Relaxed structures from a DFT study of these cases:
- an In vacancy with added 2 H near the interface of amorphous HfO2 on amorphous In2O3
- an In vacancy near the interface of amorphous HfO2 on amorphous In2O3

They can include metastable forms and reference structures, such as a clean host or a free molecule. Learned potentials proposed many of the starting structures, and made any amorphous part.

A periodic cell (H2Hf40In51O158, charge +3), relaxed in r2SCAN:
251
Lattice="11 0 0 0 11 0 0 0 26.2338" pbc="T T T"
O 9.55 7.072 0.166
Hf 7.732 8.106 0.173
Hf 5.788 5.306 0.317
O 5.825 9.363 0.345
O 0.014 4.503 0.449
In 1.883 5.566 0.38
O 4.058 6.228 0.479
O 1.017 0.841 0.59
In 9.786 0.172 0.653
O 7.699 0.926 0.745
O 2.76 3.59 1.003
O 2.7 9.731 1.033
In 4.038 8.193 1.106
In 5.809 0.235 1.501
In 0.771 2.861 1.463
O 8.658 9.322 1.596
O 3.898 1.212 1.681
O 6.909 6.958 1.715
In 10.797 8.197 1.8
In 7.912 2.821 1.913
O 1.654 7.14 1.853
O 9.853 1.894 2.007
O 5.759 4.385 2.097
In 2.174 0.108 2.468
In 4.253 2.991 2.76
O 6.279 1.904 2.88
O 1.113 4.655 2.985
O 0.315 10.053 3.008
O 4.311 7.557 3.1
In 7.423 8.796 3.206
O 1.444 1.897 3.304
O 8.396 4.333 3.268
In 6.743 5.657 3.44
O 5.806 10.126 3.42
In 2.541 6.317 3.531
O 10.042 7.251 3.551
In 10.268 5.184 3.78
In 10.389 1.303 3.934
O 3.62 4.492 4.182
O 7.085 7.3 4.615
O 2.809 10.441 4.551
In 6.255 0.856 4.723
In 1.671 3.489 4.744
O 8.601 9.545 4.728
O 4.265 1.959 4.767
O 10.46 3.247 4.822
In 4.317 8.872 4.761
O 8.425 1.296 4.921
In 0.932 9.418 4.928
O 2.279 7.809 5.019
O 6.636 4.763 5.419
In 9.126 7.621 5.509
O 0.107 0.415 5.658
In 8.406 3.388 5.686
O 1.276 5.379 5.655
In 4.955 3.62 5.829
O 9.352 5.535 5.784
In 3.161 0.713 6.242
O 4.633 7.43 6.245
O 5.152 10.682 6.23
In 9.183 10.664 6.273
O 6.53 2.248 6.454
O 10.614 8.881 6.476
O 2 2.509 6.585
In 2.82 6.394 6.698
In 6.403 6.508 6.702
In 10.84 5.042 7.2
O 7.875 7.905 7.232
O 4.275 4.831 7.317
O 9.703 3.225 7.494
In 0.299 1.587 7.563
O 1.749 10.838 7.81
In 5.931 0.746 7.914
O 9.545 0.463 8.101
O 2.22 7.804 8.099
O 4.005 1.595 8.216
O 1.725 5.001 8.286
O 7.527 5.337 8.435
O 10.662 6.803 8.433
In 0.552 9.037 8.397
In 3.075 3.478 8.53
In 8.723 7.246 8.969
O 5.504 7.344 9.005
H 6.157 8.071 9.035
O 6.923 9.913 9.195
In 8.536 3.455 9.312
O 6.973 1.737 9.389
O 1.358 2.184 9.408
In 3.655 8.315 9.404
O 4.683 10.199 9.375
In 2.698 0.513 9.692
O 9.848 9.173 9.677
In 6.088 5.447 9.915
In 0.934 5.892 9.946
In 8.608 0.136 9.971
O 10.27 4.498 10.011
O 4.403 4.16 10.16
O 5.873 10.037 10.18
O 2.013 9.589 10.282
O 9.356 1.951 10.761
O 3.021 7.014 10.934
O 8.048 7.225 10.934
In 5.495 2.4 10.972
O 7.154 3.943 10.987
In 0.237 2.919 11.098
O 3.628 1.482 11.288
O 0.333 7.1 11.522
O 1.605 4.601 11.583
H 5.191 7.197 11.658
In 9.679 8.418 11.677
O 5.54 6.299 11.786
In 3.582 5.235 11.988
O 8.683 10.297 11.982
In 1.893 8.468 12.056
O 6.693 1.335 12.274
In 8.192 2.861 12.488
O 0.844 1.626 12.761
O 10.095 3.76 12.888
In 7.281 7.012 12.922
O 4.511 3.609 13.032
In 10.928 5.586 12.976
In 2.875 2.282 13.109
O 5.959 8.682 13.157
O 0.185 9.208 13.154
In 6.891 10.513 13.184
O 9.325 7.099 13.432
O 3.199 9.003 13.527
In 10.108 10.935 13.51
O 9.132 1.67 14.009
O 3.813 6.038 14.042
O 7.118 3.589 14.245
O 1.529 3.922 14.211
O 3.579 0.993 14.573
Hf 0.05 2.637 14.603
O 6.365 6.263 14.621
O 8.804 9.494 14.647
O 0.63 6.448 14.718
In 2.174 10.425 14.734
Hf 5.321 4.37 14.833
Hf 4.563 8.057 14.759
O 6.799 0.413 15.115
O 0.404 0.537 15.128
Hf 10.334 8.077 15.183
Hf 2.318 5.505 15.465
O 1.153 8.839 15.628
Hf 7.864 2.261 15.655
O 9.627 3.669 15.656
O 3.536 3.883 15.871
O 6.227 8.557 15.85
O 3.817 9.74 16.029
Hf 4.854 0.633 16.203
O 9.08 6.573 16.22
O 5.836 2.615 16.289
O 3.328 7.177 16.251
Hf 8.01 10.101 16.493
O 9.07 0.855 16.567
O 0.85 2.452 16.57
Hf 7.062 6.898 16.574
O 5.668 5.343 16.732
O 9.978 9.358 16.895
Hf 9.331 4.769 17.285
O 1.688 5.068 17.325
Hf 2.236 8.549 17.316
Hf 0.033 0.787 17.392
O 8.005 3.25 17.504
O 6.203 10.773 17.487
O 3.59 1.178 17.612
Hf 2.512 3.137 17.639
O 7.799 8.406 17.786
O 1.447 10.414 17.836
Hf 6.198 3.98 18.037
O 0.62 7.49 18.028
O 7.605 5.633 18.271
O 4.342 3.447 18.534
O 10.566 4.473 18.754
Hf 9.92 8.635 18.838
O 8.447 10.411 18.807
O 1.443 1.687 18.928
O 10.025 1.591 19.025
O 3.121 9.066 19.117
Hf 6.538 9.696 19.129
Hf 1.17 5.846 19.313
O 5.795 7.841 19.28
Hf 2.866 0.16 19.359
O 3.101 6.296 19.507
O 2.082 3.909 19.606
O 8.993 7.237 19.895
O 4.905 10.696 19.919
Hf 0.187 2.948 20.118
O 6.071 4.473 20.093
Hf 7.097 6.419 20.224
O 10.479 9.951 20.235
Hf 8.908 0.616 20.428
Hf 3.985 7.705 20.429
Hf 4.048 3.663 20.51
O 0.439 7.462 20.534
O 7.162 1.803 20.585
O 3.636 1.697 20.771
O 0.248 4.923 21.143
O 7.151 10.245 21.062
O 8.402 5.131 21.241
O 1.897 10.769 21.194
O 9.548 2.495 21.347
Hf 5.581 0.777 21.525
O 5.431 6.719 21.455
Hf 0.824 9.105 21.685
Hf 7.415 3.498 21.818
Hf 9.87 6.527 21.795
O 1.058 2.475 21.979
O 3.164 4.721 21.955
O 7.761 7.585 21.997
O 2.75 8.103 21.965
O 5.336 2.848 22.146
O 9.3 0.133 22.384
O 9.994 8.525 22.587
O 4.241 10.919 22.746
Hf 2.452 1.077 22.814
Hf 8.043 9.548 22.874
Hf 1.287 4.444 22.969
O 6.419 4.815 23.145
O 0.686 6.49 23.097
Hf 10.199 1.804 23.3
Hf 6.39 6.834 23.345
O 6.764 0.341 23.542
O 8.172 2.788 23.512
Hf 4.41 4.385 23.593
O 6.154 8.858 23.66
O 2.993 2.809 23.802
O 9.267 6.264 23.845
O 1.155 9.069 23.772
O 0.797 0.627 23.856
O 4.479 6.449 23.86
Hf 2.589 7.323 23.917
O 10.736 3.679 23.997
O 2.475 5.207 24.478
Hf 10.479 7.864 24.621
Hf 5.007 10.301 24.551
O 8.604 9.007 24.773
O 3.138 0.44 24.858
Hf 7.39 1.747 25.05
O 3.506 8.875 24.96
O 9.324 1.14 25.053
O 5.051 3.8 25.447
In 9.446 4.816 25.363
O 6.847 6.569 25.364
O 1.264 7.306 25.518
Hf 1.704 10.164 25.501
O 5.488 1.043 25.66
In 3.599 2.2 25.895
O 7.777 3.725 26.186
O 10.863 9.46 26.212

A periodic cell (H2Hf40In51O158, charge +3, net moment 2 μB), relaxed in r2SCAN:
251
Lattice="11 0 0 0 11 0 0 0 26.2338" pbc="T T T"
O 7.742 3.715 -0.002
O 9.534 7.155 0.24
Hf 7.722 8.19 0.243
Hf 5.723 5.328 0.337
O 5.815 9.442 0.298
O 0.004 4.583 0.465
In 1.873 5.658 0.45
O 4.036 6.335 0.51
O 1.029 0.875 0.583
In 9.787 0.231 0.688
O 7.687 0.958 0.806
O 2.735 3.678 1.018
O 2.74 9.72 1.069
In 4.175 8.255 1.258
In 5.714 0.32 1.456
In 0.763 2.914 1.455
O 3.787 1.289 1.646
O 8.677 9.395 1.687
O 6.788 7.245 1.839
In 10.773 8.265 1.822
O 9.877 1.988 1.969
O 1.591 7.191 1.953
In 7.89 2.836 2.115
O 5.664 4.542 2.156
In 2.108 0.158 2.434
O 6.086 1.972 2.779
In 4.198 3.062 2.773
O 1.094 4.709 2.983
O 8.35 4.695 2.972
O 0.252 10.089 2.986
O 4.293 7.52 3.247
O 1.373 1.932 3.327
In 7.382 9 3.285
O 5.628 10.151 3.285
In 6.645 5.846 3.463
In 2.455 6.381 3.647
In 10.21 5.209 3.664
O 10.075 7.35 3.66
In 10.268 1.458 3.967
O 8.224 2.018 4.287
O 3.587 4.537 4.257
O 2.708 10.531 4.495
In 6.341 0.89 4.655
In 1.662 3.533 4.728
O 7.178 7.47 4.695
O 4.279 2.025 4.793
In 4.221 8.98 4.786
O 10.488 3.378 4.873
In 0.868 9.516 4.913
O 7.91 10.31 4.874
O 2.227 7.926 5.129
O 6.567 4.945 5.465
O 10.775 0.385 5.635
O 1.323 5.473 5.631
In 9.18 7.494 5.551
In 8.329 3.493 5.787
O 9.309 5.475 5.78
In 4.992 3.639 5.885
O 5.069 10.658 6.075
In 3.132 0.774 6.161
O 4.522 7.588 6.367
O 10.585 8.822 6.439
O 6.58 2.201 6.494
In 9.069 10.34 6.505
O 1.894 2.49 6.55
In 6.36 6.774 6.717
In 2.802 6.414 6.778
In 10.868 4.993 7.109
O 7.984 8.116 7.22
In 0.251 1.511 7.515
O 9.743 3.201 7.516
O 4.324 4.792 7.463
O 1.643 10.763 7.655
In 5.742 0.496 7.865
O 9.501 0.46 8.118
O 3.973 1.603 8.072
O 1.687 4.91 8.226
O 7.691 5.228 8.417
O 10.588 6.752 8.363
In 2.985 3.372 8.548
O 2.214 7.577 8.451
In 0.602 8.987 8.46
O 5.761 7.069 8.807
In 8.63 7.186 8.986
O 4.429 10.15 9.049
In 4.066 8.165 9.215
O 6.89 1.079 9.435
O 1.371 2.078 9.397
In 8.742 3.586 9.356
In 5.849 5.119 9.428
In 2.731 0.333 9.568
O 9.798 9.133 9.616
O 7.02 9.359 9.69
In 1 5.967 9.845
In 8.759 0.145 10.017
O 10.396 4.568 10.136
O 4.355 3.891 10.166
O 1.645 9.703 10.322
O 6.215 9.438 10.595
O 9.444 2.001 10.723
O 7.116 3.631 10.783
In 5.55 2.064 10.862
O 8.265 7.21 11.005
In 0.367 2.945 11.101
O 3.496 7.223 11.057
O 3.666 1.277 11.261
O 1.766 4.676 11.517
O 0.552 7.126 11.508
H 6.338 4.822 11.71
O 5.91 5.712 11.706
In 9.87 8.414 11.661
In 3.752 5.305 11.972
In 2.093 8.542 11.967
O 8.891 10.313 11.977
O 6.782 1.211 12.298
H 5.473 8.701 12.358
In 8.243 2.796 12.452
O 0.911 1.658 12.773
In 7.406 6.809 12.842
O 10.137 3.784 12.875
In 2.978 2.199 13.035
In 0.093 5.584 12.951
O 4.482 3.613 13.094
O 6.062 8.645 13.123
O 0.322 9.203 13.207
In 7.215 10.499 13.335
O 9.441 7.118 13.428
O 3.325 9.039 13.547
In 10.323 10.99 13.46
O 9.196 1.65 14
O 3.905 6.076 14.098
O 7.144 3.55 14.175
O 1.51 4.017 14.211
O 3.625 0.984 14.584
Hf 0.089 2.692 14.617
O 6.516 6.216 14.595
O 8.82 9.572 14.623
O 0.699 6.5 14.726
Hf 5.356 4.364 14.833
In 2.228 10.417 14.77
Hf 4.523 8.054 14.89
O 6.845 0.454 15.169
O 0.49 0.585 15.15
Hf 10.401 8.096 15.154
Hf 2.353 5.519 15.493
Hf 7.913 2.298 15.653
O 9.636 3.693 15.654
O 1.2 8.864 15.687
O 6.274 8.566 15.765
O 3.553 3.901 15.892
O 3.843 9.755 16.1
Hf 4.878 0.674 16.231
O 9.146 6.592 16.226
O 5.869 2.667 16.275
O 3.337 7.202 16.323
Hf 7.136 6.913 16.538
Hf 8.053 10.147 16.534
O 9.12 0.897 16.588
O 0.863 2.519 16.589
O 5.694 5.4 16.713
O 9.982 9.344 16.884
Hf 9.364 4.795 17.303
O 1.701 5.109 17.345
Hf 0.075 0.848 17.424
Hf 2.236 8.579 17.407
O 8.019 3.288 17.505
O 6.219 10.786 17.494
O 3.606 1.219 17.625
Hf 2.533 3.183 17.67
O 7.777 8.433 17.78
O 1.452 10.443 17.891
Hf 6.218 4.042 18.041
O 0.628 7.526 18.093
O 7.634 5.676 18.265
O 4.367 3.498 18.548
O 10.582 4.507 18.784
O 8.465 10.436 18.807
O 1.465 1.736 18.941
Hf 9.918 8.668 18.857
O 10.05 1.62 19.053
O 3.15 9.11 19.181
Hf 6.544 9.73 19.155
O 5.805 7.888 19.349
Hf 2.892 0.205 19.405
Hf 1.175 5.881 19.37
O 3.105 6.353 19.527
O 2.1 3.953 19.633
O 8.998 7.277 19.918
O 4.935 10.763 19.932
O 6.093 4.52 20.095
Hf 0.202 2.984 20.158
Hf 7.105 6.455 20.26
O 10.474 9.973 20.262
Hf 8.918 0.649 20.452
Hf 4.066 3.706 20.533
Hf 4.001 7.726 20.496
O 7.178 1.843 20.61
O 0.444 7.485 20.598
O 3.639 1.746 20.788
O 7.176 10.28 21.068
O 0.257 4.955 21.179
O 1.896 10.805 21.21
O 8.409 5.166 21.279
O 9.554 2.528 21.372
O 5.448 6.726 21.508
Hf 5.603 0.82 21.566
Hf 0.819 9.144 21.724
Hf 9.866 6.566 21.85
Hf 7.432 3.529 21.859
O 1.064 2.514 22.002
O 3.167 4.762 21.975
O 7.77 7.61 22.027
O 2.743 8.121 22.007
O 5.344 2.899 22.158
O 9.3 0.168 22.403
O 9.986 8.561 22.63
O 4.228 10.96 22.743
Hf 2.445 1.11 22.839
Hf 8.031 9.595 22.907
Hf 1.284 4.475 23.021
O 6.435 4.838 23.208
O 0.646 6.507 23.169
Hf 10.191 1.828 23.337
Hf 6.437 6.856 23.416
O 6.75 0.377 23.535
O 8.173 2.811 23.547
Hf 4.409 4.435 23.611
O 6.143 8.884 23.651
O 2.971 2.859 23.824
O 1.144 9.089 23.798
O 0.788 0.647 23.856
O 9.214 6.306 23.907
O 4.509 6.482 23.912
O 10.727 3.708 24.031
Hf 2.599 7.36 23.965
O 2.479 5.258 24.511
Hf 5.008 10.34 24.55
Hf 10.464 7.906 24.669
O 8.578 9.052 24.809
O 3.125 0.469 24.868
O 3.506 8.93 24.931
O 9.318 1.174 25.084
Hf 7.393 1.824 25.141
In 9.404 4.823 25.408
O 4.998 3.845 25.481
O 6.847 6.617 25.47
Hf 1.733 10.151 25.532
O 5.473 1.113 25.644
O 1.272 7.385 25.571
In 3.538 2.246 25.905
O 10.855 9.518 26.22

A periodic cell (H2Hf40In51O158, charge +3, net moment 2 μB), relaxed in r2SCAN:
251
Lattice="11 0 0 0 11 0 0 0 26.2338" pbc="T T T"
O 9.551 7.127 0.19
Hf 7.725 8.152 0.2
Hf 5.772 5.367 0.347
O 5.836 9.401 0.32
O 0.021 4.571 0.434
In 1.873 5.646 0.41
O 4.046 6.292 0.518
O 1.036 0.892 0.585
In 9.807 0.234 0.659
O 7.724 0.96 0.748
O 2.764 3.66 1.003
O 2.703 9.766 1.034
In 4.078 8.267 1.128
In 0.786 2.937 1.444
In 5.834 0.278 1.496
O 3.918 1.262 1.671
O 6.89 6.98 1.74
O 8.639 9.339 1.653
In 10.746 8.256 1.824
In 7.929 2.866 1.935
O 1.591 7.206 1.901
O 9.88 1.974 1.974
O 5.778 4.389 2.1
In 2.176 0.154 2.453
In 4.279 3.003 2.8
O 6.318 1.916 2.905
O 1.096 4.744 2.987
O 0.248 10.135 2.983
O 4.301 7.594 3.109
O 1.488 1.971 3.272
O 8.442 4.395 3.278
In 7.412 8.755 3.252
O 5.804 10.114 3.327
In 6.736 5.624 3.475
In 2.562 6.353 3.531
O 9.958 7.407 3.655
In 10.458 1.389 3.891
In 10.288 5.32 3.854
O 3.635 4.508 4.197
O 2.753 10.436 4.464
In 6.337 0.751 4.697
O 4.292 1.922 4.739
In 1.696 3.557 4.725
O 7.039 7.243 4.659
O 8.498 1.363 4.832
O 10.496 3.323 4.807
In 4.298 8.888 4.782
In 0.884 9.397 4.873
O 2.259 7.834 5.037
O 8.122 9.618 5.029
O 6.651 4.637 5.446
O 0.147 0.439 5.592
In 8.461 3.401 5.643
O 1.263 5.423 5.66
In 8.962 7.672 5.651
In 5.009 3.44 5.94
O 9.352 5.585 5.852
In 3.11 0.705 6.14
O 5.059 10.571 6.083
O 4.605 7.406 6.236
In 9.225 10.785 6.218
O 10.526 8.928 6.436
O 6.569 2.025 6.486
O 2.009 2.529 6.532
In 2.826 6.391 6.708
In 6.275 6.335 6.77
In 10.883 5.043 7.227
O 4.383 4.823 7.306
O 7.703 7.792 7.393
In 0.384 1.597 7.548
O 9.754 3.198 7.452
O 1.729 10.817 7.719
In 5.775 0.474 7.863
O 4.047 1.664 8.046
O 9.692 0.436 8.086
O 2.176 7.729 8.178
O 1.798 4.99 8.264
O 10.704 6.831 8.418
In 0.528 9.042 8.367
O 7.559 5.216 8.485
In 3.132 3.474 8.566
H 6.141 7.804 8.797
O 5.441 7.147 8.948
In 8.759 7.064 8.991
O 4.492 10.187 9.045
In 8.707 3.49 9.279
O 6.984 1.131 9.393
O 1.462 2.152 9.404
In 3.703 8.339 9.365
In 2.791 0.404 9.557
O 9.809 9.146 9.669
O 10.418 4.551 9.902
In 1.115 6.006 9.92
In 8.821 0.128 9.954
In 6.114 5.343 9.997
O 6.984 9.379 9.976
O 4.466 3.986 10.178
O 1.917 9.585 10.284
O 9.468 1.983 10.704
O 6.082 9.713 10.728
In 5.608 2.146 10.808
O 7.21 3.669 10.805
O 3.031 7.013 10.896
O 8.139 7.102 10.957
In 0.344 2.988 11.056
O 3.742 1.302 11.221
O 0.363 7.095 11.543
O 1.709 4.627 11.568
In 9.696 8.383 11.692
O 5.656 6.062 11.851
In 3.709 5.272 12.005
O 8.852 10.341 11.973
In 1.936 8.473 12.05
O 6.744 1.302 12.325
H 5.522 8.746 12.386
In 8.22 2.856 12.47
O 0.914 1.686 12.758
O 10.108 3.793 12.82
In 7.289 6.753 12.887
In 2.992 2.148 12.978
In 0.029 5.586 13.009
O 4.434 3.599 13.146
O 6.07 8.722 13.181
O 0.232 9.196 13.205
In 7.184 10.57 13.324
In 10.285 0.016 13.446
O 9.302 7.123 13.453
O 3.282 8.969 13.538
O 9.167 1.682 13.997
O 3.808 6.068 14.119
O 7.134 3.657 14.219
O 1.41 4.096 14.252
O 3.619 0.967 14.559
Hf 0.072 2.697 14.61
O 8.797 9.624 14.625
O 6.325 6.332 14.676
O 0.631 6.558 14.742
In 2.223 10.412 14.758
Hf 5.292 4.393 14.854
Hf 4.538 8.018 14.883
O 0.476 0.59 15.126
O 6.819 0.49 15.174
Hf 10.34 8.143 15.161
Hf 2.29 5.549 15.502
Hf 7.881 2.335 15.646
O 9.629 3.721 15.642
O 1.162 8.892 15.678
O 6.255 8.619 15.826
O 3.499 3.925 15.909
O 3.822 9.763 16.092
Hf 4.857 0.673 16.225
O 9.077 6.62 16.226
O 5.836 2.683 16.278
O 3.321 7.218 16.331
Hf 8.024 10.179 16.532
O 9.098 0.927 16.576
O 0.85 2.519 16.578
Hf 7.08 6.948 16.597
O 5.657 5.401 16.768
O 9.96 9.38 16.88
Hf 9.345 4.819 17.29
Hf 0.048 0.859 17.409
O 1.659 5.122 17.36
Hf 2.215 8.603 17.384
O 8.009 3.309 17.494
O 6.202 10.822 17.509
O 3.581 1.226 17.614
Hf 2.514 3.197 17.665
O 7.787 8.463 17.807
O 1.422 10.459 17.891
Hf 6.202 4.034 18.052
O 0.603 7.544 18.071
O 7.622 5.681 18.284
O 4.35 3.485 18.555
O 10.556 4.521 18.779
Hf 9.908 8.689 18.847
O 8.451 10.473 18.801
O 1.45 1.751 18.94
O 10.035 1.642 19.04
O 3.126 9.132 19.16
Hf 6.537 9.748 19.153
O 5.793 7.896 19.304
Hf 2.871 0.221 19.39
Hf 1.161 5.897 19.351
O 3.089 6.37 19.51
O 2.089 3.969 19.633
O 8.997 7.291 19.908
O 4.915 10.763 19.935
Hf 0.191 3.002 20.14
O 6.075 4.529 20.105
Hf 7.101 6.471 20.242
O 10.463 9.995 20.254
Hf 8.914 0.667 20.441
Hf 4.055 3.714 20.533
Hf 3.986 7.752 20.459
O 7.167 1.857 20.593
O 0.441 7.509 20.576
O 3.631 1.751 20.794
O 7.168 10.296 21.068
O 0.249 4.974 21.167
O 1.89 10.827 21.208
O 8.406 5.183 21.254
O 9.551 2.544 21.357
Hf 5.594 0.831 21.549
O 5.436 6.765 21.475
Hf 0.818 9.163 21.705
Hf 7.42 3.55 21.832
Hf 9.868 6.581 21.821
O 1.062 2.528 21.995
O 3.171 4.782 21.969
O 7.767 7.633 22.007
O 2.746 8.153 21.986
O 5.342 2.899 22.159
O 9.305 0.184 22.395
O 9.991 8.578 22.612
Hf 2.46 1.133 22.832
O 4.239 10.968 22.75
Hf 8.046 9.6 22.89
Hf 1.292 4.496 22.995
O 0.672 6.534 23.134
O 6.423 4.866 23.156
Hf 10.207 1.852 23.309
Hf 6.404 6.883 23.368
O 6.765 0.396 23.534
O 8.179 2.84 23.522
Hf 4.413 4.445 23.614
O 6.15 8.911 23.646
O 2.993 2.87 23.816
O 1.153 9.118 23.783
O 0.804 0.674 23.863
O 9.247 6.319 23.865
O 4.49 6.505 23.886
Hf 2.594 7.378 23.936
O 10.736 3.728 24.005
O 2.481 5.268 24.496
Hf 10.478 7.915 24.645
Hf 5.012 10.351 24.554
O 8.586 9.048 24.793
O 3.145 0.493 24.868
O 3.512 8.932 24.959
O 9.334 1.188 25.053
Hf 7.403 1.802 25.066
In 9.439 4.857 25.367
O 6.845 6.613 25.39
O 5.055 3.86 25.464
O 1.275 7.381 25.539
Hf 1.708 10.21 25.508
O 5.505 1.092 25.662
In 3.607 2.254 25.913
O 7.789 3.751 26.195
O 10.852 9.518 26.215

A periodic cell (H2Hf40In51O158, charge +3, net moment 2 μB), relaxed in r2SCAN:
251
Lattice="11 0 0 0 11 0 0 0 26.2338" pbc="T T T"
O 9.549 7.132 0.187
Hf 7.729 8.16 0.185
Hf 5.77 5.365 0.327
O 5.829 9.405 0.332
O 0.005 4.574 0.449
In 1.871 5.639 0.406
O 4.045 6.288 0.513
O 1.022 0.894 0.587
In 9.792 0.229 0.66
O 7.711 0.966 0.746
O 2.754 3.655 1
O 2.692 9.769 1.035
In 4.059 8.261 1.119
In 0.775 2.926 1.437
In 5.819 0.284 1.493
O 8.636 9.351 1.638
O 3.905 1.266 1.675
O 6.89 6.999 1.741
In 10.758 8.259 1.81
In 7.915 2.867 1.917
O 1.6 7.197 1.901
O 9.864 1.968 1.989
O 5.777 4.393 2.084
In 2.162 0.155 2.451
In 4.277 3.014 2.788
O 6.308 1.927 2.904
O 1.099 4.725 2.981
O 0.25 10.126 2.991
O 4.291 7.6 3.109
In 7.37 8.767 3.214
O 1.46 1.961 3.277
O 8.421 4.388 3.269
O 5.787 10.138 3.342
In 6.721 5.632 3.456
In 2.545 6.361 3.552
O 9.988 7.373 3.618
In 10.27 5.29 3.789
In 10.43 1.391 3.908
O 3.643 4.511 4.19
O 2.745 10.459 4.472
O 7.043 7.251 4.639
In 6.312 0.79 4.704
O 4.285 1.937 4.746
In 1.706 3.543 4.712
O 10.487 3.337 4.825
In 4.284 8.905 4.771
O 8.476 1.375 4.877
In 0.88 9.422 4.891
O 8.237 9.618 4.922
O 2.258 7.861 5.055
O 6.643 4.648 5.437
O 0.114 0.441 5.61
O 1.328 5.435 5.625
In 8.993 7.686 5.562
In 8.449 3.416 5.66
O 9.352 5.602 5.82
In 4.994 3.461 5.946
In 3.106 0.716 6.149
O 5.064 10.574 6.076
O 4.615 7.409 6.21
In 9.199 10.768 6.245
O 6.543 2.046 6.52
O 1.988 2.525 6.53
O 10.529 8.919 6.463
In 2.853 6.396 6.719
In 6.302 6.37 6.724
In 10.914 5.064 7.136
O 4.353 4.822 7.326
O 7.69 7.886 7.31
O 9.791 3.236 7.479
In 0.37 1.586 7.564
O 1.716 10.812 7.72
In 5.748 0.445 7.872
O 9.666 0.425 8.115
O 4.021 1.646 8.054
O 2.199 7.689 8.218
O 1.741 4.94 8.271
O 7.586 5.26 8.424
O 10.736 6.805 8.388
In 0.556 9.031 8.382
In 3.112 3.457 8.582
In 8.788 7.154 8.837
H 6.143 7.809 8.761
O 5.463 7.13 8.905
O 4.472 10.17 9.05
In 8.752 3.528 9.285
O 6.924 0.996 9.444
O 1.431 2.152 9.416
In 3.737 8.322 9.392
In 2.776 0.392 9.571
O 9.73 9.073 9.663
In 6.115 5.29 9.924
In 1.129 6.003 9.922
In 8.776 0.118 9.988
O 10.313 4.661 10.127
O 4.468 3.973 10.171
O 6.922 9.09 10.319
O 1.845 9.58 10.261
O 9.472 1.984 10.688
O 7.212 3.624 10.745
In 5.601 2.107 10.824
H 9.035 5.919 10.936
O 8.431 6.702 10.887
O 3.049 7.02 10.904
O 5.947 9.541 10.901
In 0.34 2.987 11.096
O 3.718 1.313 11.225
O 1.747 4.624 11.553
O 0.397 7.097 11.556
In 9.761 8.41 11.717
O 5.761 6.046 11.786
In 3.771 5.307 12.004
O 8.806 10.308 11.984
In 1.956 8.498 12.053
O 6.755 1.293 12.338
In 8.209 2.864 12.474
O 0.938 1.725 12.778
O 10.1 3.807 12.847
In 2.998 2.2 12.989
In 0.108 5.56 13.01
In 7.201 6.923 12.95
O 4.467 3.626 13.138
O 0.226 9.226 13.184
O 6.057 8.697 13.267
In 7.05 10.499 13.31
O 9.253 7.178 13.409
O 3.237 9.044 13.538
In 10.186 10.978 13.538
O 9.177 1.712 14.001
O 3.821 6.113 14.071
O 7.137 3.644 14.222
O 1.423 4.122 14.248
O 3.613 1.02 14.573
Hf 0.08 2.707 14.607
O 6.323 6.314 14.724
O 0.619 6.567 14.743
O 8.802 9.616 14.653
Hf 4.601 8.093 14.782
In 2.209 10.457 14.755
Hf 5.314 4.399 14.871
O 0.456 0.604 15.134
O 6.822 0.485 15.175
Hf 10.324 8.136 15.186
Hf 2.322 5.594 15.498
Hf 7.885 2.329 15.649
O 9.637 3.725 15.65
O 1.145 8.914 15.664
O 3.508 3.954 15.899
O 6.243 8.625 15.919
O 3.833 9.798 16.059
Hf 4.862 0.683 16.223
O 9.062 6.633 16.231
O 5.843 2.692 16.284
O 3.341 7.251 16.287
Hf 8.02 10.178 16.546
O 9.101 0.924 16.575
O 0.867 2.528 16.573
Hf 7.047 6.953 16.64
O 5.652 5.388 16.807
O 9.966 9.39 16.896
Hf 9.345 4.828 17.286
Hf 2.234 8.612 17.341
Hf 0.055 0.868 17.406
O 1.684 5.144 17.353
O 8.019 3.308 17.497
O 6.206 10.843 17.527
O 3.59 1.237 17.62
Hf 2.521 3.212 17.655
O 7.818 8.463 17.845
O 1.44 10.476 17.869
Hf 6.214 4.021 18.071
O 0.618 7.555 18.059
O 7.63 5.673 18.307
O 4.354 3.485 18.558
O 10.569 4.531 18.767
Hf 9.915 8.688 18.849
O 8.449 10.489 18.808
O 1.451 1.759 18.937
O 10.036 1.651 19.038
O 3.122 9.129 19.14
Hf 6.541 9.75 19.155
Hf 1.171 5.909 19.336
O 5.797 7.888 19.288
Hf 2.871 0.223 19.375
O 3.103 6.359 19.527
O 2.09 3.975 19.627
O 9.01 7.283 19.919
O 4.906 10.746 19.946
Hf 0.192 3.011 20.132
O 6.073 4.53 20.122
Hf 7.105 6.475 20.245
O 10.467 10.003 20.254
Hf 8.916 0.675 20.438
Hf 3.988 7.766 20.447
Hf 4.05 3.719 20.529
O 7.163 1.861 20.593
O 0.45 7.518 20.567
O 3.636 1.753 20.791
O 7.164 10.3 21.072
O 0.25 4.98 21.163
O 1.894 10.83 21.203
O 8.405 5.186 21.264
O 9.552 2.551 21.357
Hf 5.588 0.833 21.544
O 5.437 6.782 21.475
Hf 0.822 9.168 21.699
Hf 7.416 3.554 21.831
Hf 9.875 6.582 21.814
O 1.061 2.532 21.992
O 3.167 4.784 21.972
O 7.767 7.641 22.009
O 2.752 8.159 21.984
O 5.338 2.901 22.166
O 9.303 0.189 22.396
O 9.995 8.581 22.608
Hf 2.457 1.134 22.824
O 4.24 10.972 22.755
Hf 8.049 9.603 22.885
Hf 1.292 4.498 22.99
O 0.678 6.539 23.13
O 6.421 4.87 23.16
Hf 10.206 1.856 23.306
Hf 6.399 6.888 23.361
O 6.765 0.398 23.538
O 8.179 2.845 23.523
Hf 4.412 4.444 23.607
O 6.157 8.914 23.662
O 2.99 2.869 23.815
O 1.155 9.118 23.782
O 0.802 0.675 23.859
O 9.254 6.323 23.864
O 4.489 6.505 23.888
Hf 2.593 7.377 23.931
O 10.739 3.729 24.01
O 2.477 5.267 24.496
Hf 10.48 7.915 24.639
Hf 5.009 10.353 24.555
O 8.596 9.059 24.79
O 3.14 0.493 24.869
O 3.51 8.931 24.963
O 9.332 1.192 25.057
Hf 7.399 1.799 25.056
In 9.436 4.858 25.36
O 6.848 6.616 25.386
O 5.048 3.857 25.46
O 1.274 7.379 25.54
Hf 1.704 10.212 25.501
O 5.497 1.095 25.662
In 3.6 2.256 25.906
O 7.78 3.761 26.188
O 10.853 9.52 26.215
